Computed values

r2SCAN+U+rVV10 predicts that Rb3Hg2NiCl9 (P-3m1) has a net magnetic moment of 0.00 μB per atom. r2SCAN+rVV10 gives ordered Hg0.5Cd0.5Se (Pmn21) an electrons per atom (filled shells, Hg 5d) of 10, a band centre from the valence band top (filled shells, Hg 5d) of -6.46 eV, an electrons per atom (filled shells, Cd 4d) of 10, a band centre from the valence band top (filled shells, Cd 4d) of -8.14 eV, an electrons per atom (filled shells, Se 4p) of 5.1 and a band centre from the valence band top (filled shells, Se 4p) of -2.30 eV. r2SCAN+U gives Ho5V2O12 (P-1) a net moment without 4f moments of 0.00 μB per formula unit. r2SCAN+rVV10 gives Hg2NpO4 (P-1) a hole density of states mass of 1.7 m_e, an effective density of valence states at 300 K of 5.7e+19 per cm³ and a distance to the next valence band of its spin of 0.19 eV. r2SCAN shifted to the HSE06 gap predicts that Na2OsO5(O2) (P21) has an onset of direct absorption at 1 per μm of 3.11 eV, a calculated onset above band gap of 0.13 eV, an onset of direct absorption at 10 per μm of 3.77 eV, a direct absorption at 589 nm of 0.00 per μm and an efficiency of an ideal solar cell 0.5 μm thick by direct absorption of 2.9 %. r2SCAN+rVV10 predicts that C2H7N5O4 (P21/c) has an electron mass (at 9° from the normal to the ab plane) of 17 m_e and an electron mass (at 9° from a) of 34 m_e. r2SCAN gives CuHgPu2O8 (Pm) a net magnetic moment of 0.00 μB per atom. r2SCAN+rVV10 predicts that C3H10N2O2 (Pna21) has a mean Bader basin volume (C) of 7.7 Å³, a mean Bader basin volume (H) of 5.1 Å³, a mean Bader basin volume (O) of 17.3 Å³ and a mean Bader basin volume (N) of 14.2 Å³.